Calculated properties

crystal	space group	case	method	remark	result
non-crystalline In–Ga–Zn oxide with [In]:[Ga]:[Zn] = 1:4:1	-	O atom (of a hydroxyl; neighbours Ga at 1.87 Å (which has 4 O), In at 2.25 Å (6 O); H at 0.971 Å; 0.97 Å from the defect) at interstitial H (charge +1; as a hydroxyl; nearest metals Ga at 2.3 Å, In at 2.8 Å, Ga at 3.0 Å, Zn at 3.1 Å and Ga at 3.2 Å), spectrum broadened by 1 eV, photon energies calibrated using the experimental ZnO peak	r²SCAN with a full core hole	not checked against measurements; a learned potential made the glass; includes a lasting rearrangement of the glass	O K-edge absorption cross section at the 1st of 2 peaks 1.57 Mb; O K-edge XAS peak cross-section (peak 2 of 2) 1.01 Mb
the reaction WOF4* → WOF3* + F* on Si-terminated tetragonal WSi2(112) precovered with 14.5 Si per nm²	-	1.24 nm² cell	optB88-vdW//rev-vdW-DF2	the same calculation in rev-vdW-DF2 missed its lab check on clean surfaces' barriers; the search may have missed a lower arrangement of the layer	saddle-point energy with respect to the gaseous reactant -0.49 eV
amorphous GeS2	-	reaction S-S + HCl → S-Cl + H-S of one molecule with one S-S bond, at one 2.06 Å bond picked for a low transition state, with the attacked S bonded to 1 S and 1 Ge, and the leaving S to 2 S at an angle of 107° to the bond	transition-state theory on r²SCAN+rVV10	not checked against measurements; a learned potential made the glass; may be several orders of magnitude too high; the highest of 3 saddles; a higher saddle may lie on the way; no tunnelling or back reaction	log10(k/s⁻¹) at 25 °C, with the molecule already next to the bond -8.6; log10 of the reaction rate per bond in s⁻¹ at 25 °C, in equilibrium with the gas at 1 bar -13.1
non-crystalline In–Ga–Zn oxide with [In]:[Ga]:[Zn] = 2:1:3	-	O atom (bonded to 2 In and 1 Ga; 3.70 Å from the defect) at interstitial H (charge -1; as H on metal; nearest metals In at 1.8 Å, Zn at 2.4 Å, Zn at 2.5 Å, In at 2.8 Å and Zn at 3.0 Å)	HSE06 on r²SCAN geometries	such values missed their lab check; a learned potential made the glass; usually not the lowest form at this charge; the sign means little, as η is near 1	oxygen-17 quadrupolar coupling C_Q 5.34 MHz
non-crystalline Al2O3 confined between the (001) faces of two TiN electrodes	-	Ti atom (bonded to 1 O at 1.97 Å and 5 N at 2.05 to 2.21 Å; bonded to the added O; in the electrode's outer plane) at interstitial O (1.9 Å into the amorphous Al2O3 from the electrode's outer plane) in a stack	r2SCAN meta-GGA	one small model of the interface; the stack has a lower, rebuilt form; includes a wider rearrangement of the stack	ground-state atoms-in-molecules (AIM) charge on Ti 1.95 e
HfO2	Pca21	Al on Hf's site next to Ta on Hf's site, charge +1, spin 1/2, about C1 symmetry, nucleus: Al with 6 O at 1.91 to 1.99 Å, part of the defect, 1.95 Å from the atom with the most spin	HSE06 hybrid DFT	the electron may be partly the host's own; the isotropic part lacks core polarization	principal ²⁷Al hyperfine coupling of smallest magnitude -24.7 MHz; aluminum-27 A-tensor principal value ranked second by magnitude -27.2 MHz; largest-magnitude principal component of A(²⁷Al) -27.6 MHz
*CH3N(C)CH2C(CH3)O → *CH3N(C)CH2C(CH2)O + *H over Ni(111)	-	-	harmonic transition-state theory on optB88-vdW//rev-vdW-DF2	the same calculation in rev-vdW-DF2 missed its lab check on barriers	log10(k1/s⁻¹), forward step, T = 200 °C 8.0; log10(k1/s⁻¹), forward step, T = 300 °C 8.9; log10(k1/s⁻¹), forward step, T = 400 °C 9.5; log10 kb (s⁻¹ per site, unit coverages) at 300 °C 5.6
the reaction AlH3(N(CH3)3)* → AlH3* + N(CH3)3* on Al-terminated RuAl(100) precovered with 3.1 (Cp) per nm²	-	1.61 nm² cell	optB88-vdW//rev-vdW-DF2	the same calculation in rev-vdW-DF2 missed its lab check on clean surfaces' barriers; no saddle, and the path may rise further	maximum energy along the proposed reaction path, relative to the adsorbed reactant 0.83 eV; barrier along the proposed path, relative to the gas-phase reactant -0.46 eV
wurtzite ZnO alloyed with Na and In at 25% and 25% of the cation sites, respectively	-	cell and ions relaxed to zero stress, single Zn24Na12In12O48 SQS cell	r²SCAN+rVV10	-	average Born effective charge of Zn perpendicular to the c axis 2.07 e; average Born effective charge of Zn, ∥ c 2.08 e; average Born effective charge of Na perpendicular to the c axis 1.00 e; average Born effective charge of Na, ∥ c 1.03 e; average Born effective charge of In perpendicular to the c axis 2.87 e; average Born effective charge of In, ∥ c 3.25 e
a free-standing (001) film of 6 cation layers cut from monoclinic (P21/c) Hf0.5Zr0.5O2	-	Hf and Zr in alternate planes, 2×1 cell, bare, doped with 1 Sr for Hf and 1 O vacancy per 53 Å² cell, dopants in the second cation layer at the face with the lower vacuum level before doping	one-shot HSE06 on r²SCAN+rVV10 orbitals and geometries	not checked against measurements; includes a lasting rearrangement of the host; the k-mesh can miss a band edge	ionisation energy at the face with the higher vacuum level before doping 8.86 eV; IE on the side of the slab with the lower vacuum level before doping 7.93 eV; EA on the side with the higher vacuum level before dopant incorporation 3.37 eV; electron affinity of the surface that had the lower vacuum level before doping 2.45 eV; calculated energy band gap (counting any surface states) 5.48 eV
F-decorated regular C-C bond near the interface of SiO2 on polar 4H-SiC faces, model 4	-	interface 1 (SiO2 on the silicon face, (0001), of 4H-SiC), 1.1 Å into the 4H-SiC	HISS	one site in one model; the passivant doesn't stay bonded at the defect; its depth differs with its charge; not checked against measurements	fluorine binding energy (positive when bound, relative to the free atom) for a charge-conserving reaction at q = -1 5.05 eV; BE w.r.t. free F atom (positive = bound, midgap EF in 4H-SiC) 2.21 eV; binding energy relative to an isolated F atom with the Fermi level at the conduction band minimum of 4H-SiC (positive = bound) 4.05 eV
gas-phase dissociative electron capture by GeF(hmds) giving neutral GeF and the hexamethyldisilazide anion	-	hmds: bis(trimethylsilyl)amido	B2GP-PLYP-D3(BJ)//ωB97X-D3(BJ)	not checked against measurements	thermochemical threshold Eth(0 K) 1.59 eV
gaseous C2N2	-	name: cyanogen	binary-encounter-Bethe (BEB) theory on G0W0 levels//ωB97X-D3(BJ)	this method missed its lab check	maximum total ionisation cross section by electron impact 5.92 Å²
α-quartz germanium oxide	P3_121	magnesium dopant on a germanium site, ground-state structure at each charge state q	r2SCAN meta-GGA	a doubtful state; not checked against measurements	relaxation volume ΔV_rel of the 0 charge state -4.4 Å^3; dE_f/dε for biaxial strain in the (001) plane, tension positive, q = 0 55 meV/%; lowest slope of formation energy vs. tensile strain among defect orientations, uniaxial stress along [100], charge 0 -50 meV/%; dE_f/dε for uniaxial stress ∥ [100] (ε > 0 in tension, q = 0, max. over orientations) 103 meV/%
aqueous cleavage of the Zn-O bond of Zn(OH)(H2O)2-OIn(OH)2(H2O) (a cluster model of an oxide of In, Ga, Zn or Sn, such as IGZO or ITO) by oxalic acid	-	with 3 extra explicit water molecules and 1 M etchant, route where the new group first attaches to the metal	r²SCAN-D4/SMD//B3LYP-D4	this method missed its lab check; includes the metal's uptake of water; the metal may hold too few waters; forms with a further bridge, which can be much lower, were left out	Gibbs energy ΔG of the post-reactive complex relative to the reactants at infinite separation (25 °C) -98.8 kJ/mol
tetragonal moly disilicide	I4/mmm	interstitial chlorine (Cl_i) diffusion, via Cl–Si kick-out, fastest direction in (001), Cl2 partial pressure 1 bar, dilute limit with compound formation ignored	RPBE + harmonic transition-state theory on rescaled r²SCAN geometries and vibrations	not checked against measurements; one saddle of the network is mostly a move of host atoms, with an assumed prefactor	base-10 logarithm of the permeability in atoms per meter per second at 100 °C -108.2; base-10 logarithm of the permeability in atoms per meter per second at 400 °C -52.0; base-10 logarithm of the permeability in atoms per meter per second at 800 °C -25.9
bare Ir(111)	-	N atom (bonded to O and Co) of intact adsorbed Co(CO)3(NO), coverage 0.98 per nm²	r²SCAN on r²SCAN+rVV10 geometries	at best metastable, as a reacted form is lower	initial-state Bader charge of N (no core hole) 0.33 e; Q_Bader of N (final state, incl. core-hole charge) -0.28 e; Bader electrons gained by the adsorbate upon core-hole creation (overestimates the charge transfer) 1.01
w-Al0.67Sc0.33N with 8.33% As on the anion sublattice	-	zero stress, single Al32Sc16N44As4 SQS, lowest-energy unconstrained switching path found, 48 f.u. reversed	r2SCAN meta-GGA	not checked against measurements	activation barrier for ferroelectric switching 53.4 meV per formula unit
fluorinated (-111)-oriented slab of monoclinic HfO2 with 18.3 × 10¹⁴ fluorine atoms per cm²	-	reaction Hf* + 4 F* + 3 Htfac(g) → Hf vacancy + HfF(tfac)3(g) + 3 HF(g) (tfac = trifluoroacetylacetonate) at a top Hf atom (originally bonded to 6 F; already out on the surface, 6.3 Å from its lattice site), 1.31 nm² cell of a rebuilt version of the surface	rev-vdW-DF2//r²SCAN+rVV10	r2SCAN+rVV10 missed its lab check on which materials etch; the surface has many rebuilt forms, and lower ones may exist; the surface is metastable, as it has a lower form	total reaction energy per atom removed 1.88 eV
thermal atomic layer deposition of IrAl on the Al/Ir-terminated IrAl(110) surface with sequential IrCl(CO)3 and Al(CH3CH(CH2)CH3)3 pulses	-	doses: 10 Pa for 2 s then 100 Pa for 10 s, with 5 s purges	a mean-field microkinetic model on RPBE//rev-vdW-DF2 (worse than guessing on published processes)	this model missed its lab check; growth from the precursor alone may be false; the model has no sink for the precursor's carbon, so any that stays limits growth; saturation is unsure, as dense layers rebuild the surface; no growth of IrAl; that may be false, as this functional puts deposition too far uphill; not yet steady	net Al loading per cycle at T = 100 °C 0.00 atoms/nm²; net Ir loading per cycle at T = 100 °C 0.023 atoms/nm²
gas-phase conversion of NbCl3I2 to NbCl2I3 via protonolysis by HI with release of HCl	-	-	transition-state theory with Eckart tunneling on PBE0-D3(BJ)//ωB97X-D3(BJ)	the same calculation in ωB97M-V missed its lab check on rates	log10 k at 100 °C (high-pressure limit, k in cm³ molecule⁻¹ s⁻¹) -16.2; log10 k at 200 °C (high-pressure limit, k in cm³ molecule⁻¹ s⁻¹) -15.7; log10 k at 300 °C (high-pressure limit, k in cm³ molecule⁻¹ s⁻¹) -15.4; log10 k at 400 °C (high-pressure limit, k in cm³ molecule⁻¹ s⁻¹) -15.1
NH2/NH-terminated β-Si3N4(0001) (6.0 and 6.0 nm⁻², respectively)	-	etch step (*N)SiF3 + HF(g) → *NH + SiF4(g) (HF breaking the last Si-N back bond; once the site has reacted with 2 HF; the site also has a dative bond), simulation cell with a 1.50 nm² cross-section parallel to the surface	ωB97M-V//r²SCAN+rVV10 with a CCSD(T) cluster correction	r2SCAN+rVV10 missed its lab check on barriers; a higher saddle may lie on the way; other bonds change too; the reference surface relaxed to a lower form; the saddle covers only a later part of the step	barrier height measured from the adsorbed state 1.04 eV; energy of the transition state relative to the isolated reactants 0.38 eV; Ea,overall (largest rise from any state to a later one, incl. desorption) 1.04 eV
Si–Si oxidation by ClO⁻(aq) in silicon modeled as the Si(SiH3)2F-SiH3 cluster	-	explicit solvation by 3 extra waters, 1 molar etchant, oxidation in more than one elementary step	ωB97M-V/C-PCM//B3LYP-D4	this method missed its lab check; no saddle was found, so a constrained structure stands in for it	activation free energy from the separated reactants to the first transition state (Si–O bond formation) at 25 °C 30.6 kJ/mol
OH on the (101) surface of α-cristobalite SiO2 carrying 4.9 OCH3 groups per nm²	-	molecular adsorption, coverage 0.61 nm⁻²	HSE06-D3//r²SCAN+rVV10	not checked against measurements; at best metastable, as a reacted form is lower in r2SCAN+rVV10	binding energy to the surface (negative if bound) 0.00 eV